Task: estimate the PBEsol ΔSCF on r2SCAN+rVV10 geometries result for a surface Rh atom (bonded to 12 Rh; 2.2 Å below the surface's top heavy atom; one of 16 alike) of uncovered (111) face of rhodium.
Answer: core-level Rh 3d5/2 binding energy (from the Fermi level, calibrated to one measured line) 307.40 eV and core-level Rh 3d5/2 binding-energy shift (relative to the substrate's own line) 0.18 eV